Computed values

Within DFT-LDA, La₃Sc (space group #221) is found to have a density of states within about 0.4 eV of the Fermi level of 1.362 states/eV per atom and a highest zone-centre vibration of the computed cell of 151.2 cm⁻¹. Within SevenNet-0 (machine-learned potential), hafnium orthosilicate (010) (space group #65) (6.5 Å thick film) is found to have a surface energy of 0.93 J/m2. Within DFT (PBEsol), Cs₂PdI₆ (100) (space group #139) (13.8 Å thick film) is found to have a calculated band gap of 0.55 eV. Within r2SCAN meta-GGA, Li₃Ga₂ (0001) (space group #166) (13.8 Å thick film) is found to have a distance between the film's outermost nuclei of 12.49 Å. A freestanding sheet of Pb₃SnO₄ (space group #6) (thickness 1 layer) was studied in PBE+D3(BJ), where its mean distance to the nearest neighbour equals 2.211 Å, its height between the outermost atoms equals 2.782 Å, its lattice constant a equals 4.698 Å and its lattice constant b equals 5.599 Å. Within DFT (PBEsol), In₅P₃As₂ (space group #160) is found to have an elastic constant C44 of 26.02 GPa, a Poisson's ratio (Hill average) of 0.291, a Vickers hardness (empirical estimate) of 4.497 GPa, a longitudinal speed of sound in a polycrystal of 4.447 km/s, a transverse speed of sound in a polycrystal of 2.412 km/s and an elastic Debye temperature of 268.8 K. Pb substituting for Al (PbAl) (next to 1 Cu and 3 Ru) in RuCuAl₄ (space group #166) (sublattice concentration 1/16) was studied in DFT (PBE) (remark: doubtful: the average over energy may be far from the value at the Fermi level itself, and can even change the other way), where its density of states within about 0.4 eV of the Fermi level equals 0.378 states/eV per atom. Within DFT (PBE), cubic dititanium carbide is found to have a formation energy of -0.70 eV/atom. Within r²SCAN+rVV10, Ge substituting for Si (GeSi) (next to 4 Si) in SiSn (space group #156) (sublattice concentration 1/12) is found to have a density of states within about 0.4 eV of the Fermi level of 0.142 states/eV per atom. Experimentally, Te (P3121) has a vacancy formation energy of 0.8 eV (single crystal, approximate, from quenched-in acceptor concentration attributed to vacancies, quenching). A neutral Te vacancy in trigonal Te (space group P3121) (27-atom cell, from the pure elements) was studied in PBE+D3 (remark: doubtful: it includes the strain energy of another functional's geometry), where its formation energy equals 0.83 eV. ScAlN₂ (space group #123) was studied in HSE06 hybrid DFT, where its calculated band gap equals 1.83 eV. La substituting for Ba in Ba2CaMoO6 (space group I4/m) (1 in 6) was studied in r2SCAN meta-GGA, where its net spin moment of the cell equals 0.978 μB.